DFT (PBEsol) run on H-covered 4H-SiC(000-1) with bilayer steps, band of the bend of SiH bonded to three C (2 modes per cell) at the reacting site before the step SiH2(g) + H* → SiH3* (at a surface Si atom at a step's edge; with very narrow terraces), 2.6 nm² cell (remark: not checked against measurements; less sure, as it couples to atoms that were held) finished: out-of-plane IR intensity per cell = 16 km/mol
r²SCAN+rVV10 run on a-SiO2 slab with 4.1 surface OH per nm², full inhibitor layer of 1,3-dimethylimidazol-2-ylidene (bound by IMe + H* → C5H9N2*), supercell area 1.45 nm², surface density 0.7 molecules per nm² (remark: one more molecule would fit; one patch of a glass that a learned potential made; the slab has a lower form) finished: mean Q_Bader of a molecule's largest adsorbed fragment = 0.94 e, change in the cell's dipole moment from the uninhibited surface (positive if its positive end points outward) = 0.41 e Å
r2SCAN meta-GGA run on added nitrogen atom in amorphous Ti42Si8N50, in one cell, at the most stable site, with nearby atoms Si 1.84, Ti 2.00, Ti 2.03, Ti 2.12, Ti 2.20 Å away, without zero-point energy (remark: not checked against measurements; a learned potential made the glass) finished: incorporation energy per atom at the most stable site (N2 gas reference) = -2.46 eV
r2SCAN meta-GGA run on rhenium interstitial in amorphous W2N, atom relaxed after insertion at the largest voids, unweighted mean over sites (remark: a learned potential made the glass) finished: Bader charge of Re at the transition state of the easiest hop = 0.30 e, V_Bader(Re) at the lowest-barrier saddle point = 16.3 Å³, magnetic moment on Re at the transition state for the lowest-energy-barrier hop = 0.0 Bohr magnetons, nearest-neighbour distance of Re at the saddle point of the lowest-barrier hop = 2.02 Å
ωB97M-V//ωB97X-D3(BJ) run on the gas-phase dissociative ionization e⁻ + TaO(OH)3 → TaO(OH)2⁺ + OH + 2 e⁻ (remark: not checked against measurements) finished: thermochemical reaction threshold ΔE(0 K) = 13.28 eV
ωB97M-V//ωB97X-D3(BJ) run on gas-phase bond cleavage of the SnBr cation yielding Sn + Br⁺ (remark: not checked against measurements; an atom's spin-orbit lowering may be too small) finished: dissociation energy at 0 K = 7.90 eV
HSE06 hybrid DFT run on AlN (wurtzite), Dy content 33.3% of cation sites, unstressed, disorder represented by a single Al32Dy16N48 quasirandom cell finished: static k value perpendicular to the c-axis at fixed strain = 10.08, static dielectric tensor component ε_33 at fixed strain = 13.33
r2SCAN meta-GGA run on magnesium at the coincidence-lattice interface of copper (111) with the tantalum-terminated (0001) face of WC-type TaN, substituting on the most compressed Cu site, one solute atom per 0.66 nm², matched at 4:3 surface cells, rotated by 30°, TaN strained by -0.6% and -0.6% (remark: not checked against measurements; an idealized interface, with no sites tried inside the TaN) finished: solute segregation energy, referenced to a substitutional site in bulk Cu (negative values favour segregation) = -0.03 eV
PBEsol ΔSCF on HSE06 geometries run on SiO2 on (110) silicon, Si atom (bonded to 4 Si at 2.35 to 2.36 Å; 3.0 Å from the defect's centre; 6.5 Å into the Si from the interface) at interstitial H (charge +1; 7.6 Å into the Si from the interface) in a stack (remark: atoms' shifts narrowly missed their lab check; one small model of the interface; the frozen core made Si's shifts 12% too large in test molecules) finished: Si 2p chemical shift relative to the same atom in the absence of the defect = 0.34 eV, initial-state Si 2p binding energy shift relative to the same atom in the defect-free structure = 0.35 eV, Si 2p ΔBE, final-state part (with defect minus without, same atom) = -0.01 eV
ωB97X-D3(BJ) run on transition state of the gas-phase oxidative addition Rh(acac) + SiH2Cl2 → Rh(SiH2Cl)(acac)Cl, triplet path; acac: acetylacetonate finished: imaginary frequency ν‡ (absolute value) = 151 cm⁻¹, d(Rh–Cl) of the additional bond between the reactants = 3.10 Å, Mayer bond order (MBO) of the additional Rh–Cl bond linking the reactants = 0.12, sum of Hirshfeld charges on the atoms of the first reactant = 0.18 e, net spin population on the first reactant fragment = 1.91
B3LYP-D4/C-PCM with 12 explicit outer waters run on [Cd(H3SiO4)(H2O)5]+ in aqueous media, octahedral, singlet, ligand bound by 1 O, protonated at O ×3; ligand, in any protonation state: silicate finished: avg. d(Cd–O_ligand) = 2.216 Å, mean bond length ⟨Cd–O_w⟩ = 2.384 Å, number of solute–H···OH₂ hydrogen bonds to the outer waters = 11, number of HOH···solute hydrogen bonds from the outer waters = 6
r2SCAN meta-GGA run on polar orthorhombic (Pca21) Hf0.5Zr0.5O2 with Ge on 6.25% of the cation sites, Hf15Zr15Ge2O64 SQS (one configuration), (111) film, in-plane strain -1% biaxial, single domain, long axis labelled 1, polarization axis labelled 3 with its sense taken from the fluorite parent (remark: not checked against measurements) finished: elastic constant C11 = 311 GPa, elastic constant C22 = 389 GPa, elastic constant C33 = 393 GPa, elastic constant C23 = 136 GPa, elastic constant C13 = 95 GPa, elastic constant C12 = 124 GPa
harmonic transition-state theory on RPBE//rev-vdW-DF2 run on the reaction Co(CO)(NO)* → Co(NO)* + CO* on Co/Si-terminated CoSi(100) precovered with 15.4 Si per nm², 1.17 nm² cell (remark: the surface itself rearranges; the layer rearranges into a higher form than its reference, and a lower one may exist) finished: decadic logarithm of the forward rate coefficient in s⁻¹ at 200 °C = 7.6, decadic logarithm of the forward rate coefficient in s⁻¹ at 300 °C = 9.0, decadic logarithm of the forward rate coefficient in s⁻¹ at 400 °C = 10.0
r²SCAN on r²SCAN+rVV10 geometries run on hydroxylated monoclinic HfO2(-111) surface (2.3 terminal OH/nm², 2.3 bridging OH/nm²), surface Hf atom (bonded to 6 O, and to F of the adsorbate; 1.6 Å below the adsorbate-free surface's top heavy atom; one of 2 alike) beside intact adsorbed BF3, θ = 0.76 nm⁻² finished: Bader effective charge of hafnium in the ground state = 2.68 e, final-state partial charge on Hf from Bader analysis, including the charge of the core hole = 2.83 e
HSE06 on r²SCAN geometries run on indium zinc oxide (amorphous, 1 In per 1 Zn), O atom (bonded to 3 In and 1 Zn at 2.00 to 2.23 Å), defect-free, melt-quenched sample 1 (remark: such values missed their lab check; a learned potential made the glass) finished: oxygen-17 quadrupolar coupling C_Q = -1.86 MHz
PBEsol ΔSCF on r²SCAN geometries run on diamond cubic Si in Fd-3m, C on Si's site next to Zn on Si's site, charge -2, atom: Zn with 1 C at 2.17 Å and 3 Si at 2.41 to 2.42 Å, part of the defect (remark: such values missed their lab check, which had only other elements; one k-point can split like atoms by about 0.3 eV) finished: Zn 2p binding energy minus that of zinc substituting for silicon in charge state -2 = 0.11 eV